{"formula": "Zr3N", "sg": "R-3c", "case": "ε_biax = -1.5% in the (0001) plane", "xc": "PBEsol", "lattice strain Δd/d0 of the (0001) planes [%]": 1.281}
{"formula": "Ag4InBi", "sg": "P-6m2", "case": "pressure: 8 GPa", "xc": "MACE-MPA-0 (machine-learned potential)", "cell volume per atom [Å³/atom]": 19.5}